Computed values

crystal	symmetry	system	method	remark	result
Hf2MnIn	No. 123	-	vdW-DF2	-	softest optical mode frequency at q = 0 (negative if unstable) 62.04 cm^-1
VCd3	Pm-3m	-	PBEsol	-	atomic volume 19 Å³/atom
Pt4NiCu3	No. 123	-	PBEsol+DMFT	-	maximum long-time d-shell magnetic moment in the paramagnetic phase 0.424 μ_B; largest instantaneous d-electron local moment 1.082 μ_B; m*/m_band 1.324
Nb5B6	No. 65	ε_biax = -1% in the (001) plane	r2SCAN	-	calculated energy gap 0.0 eV
α-TeO2	P41212	+3% biaxial strain in the (001) plane	HSE06	doubtful: two programs disagree under PBEsol	hole effective mass (harmonic mean over directions) 5.191 m₀
Ni4AuSn5	P4/mmm	-	PBEsol+DMFT	-	maximum long-time d-shell magnetic moment in the paramagnetic phase 0.043 μ_B; largest instantaneous d-electron local moment 0.931 μ_B; m*/m_band 1.145
Cu4S3	No. 141	-	PBEsol	-	reflectance at 589 nm 32.20 %; index of refraction n for 589 nm light 2.384; extinction coefficient at 589 nm 1.617; index of refraction n for 193 nm light 1.729; extinction coefficient at 193 nm 1.144
Hf5Se9Te	No. 156	ε_biax = -2% in the (0001) plane	HSE06+D3(BJ)	-	density of states within about 0.4 eV of the Fermi energy 0.121 states/eV per atom
VInO3	No. 194	-	r2SCAN	-	atomic volume 12 Å³/atom
BaAl2Ga2O7	P63/m	at 6 GPa	HSE06+BSE	-	refractive index at 589 nm including excitonic effects 1.869
Zn2HgSe2Te	No. 8	-	optPBE-vdW	-	atomic volume 28 Å³/atom
ZnN6	No. 5	-	r2SCAN	-	atomic volume 14 Å³/atom